First-principles data

Formula	Symmetry	Method	Remark	Highest zone-center phonon [cm⁻¹]
Ca3MoO6 (calcium molybdenum oxide)	R-3	HSE12s	without LO-TO splitting	827
MoTi3Si4 (molybdenum titanium silicide)	Pmm2	PBEsol	without LO-TO splitting	434
HfZrNiSi3	Amm2	HSE06	without LO-TO splitting	383
LiAgAl2Se3Te	P1	PBEsol	without LO-TO splitting	360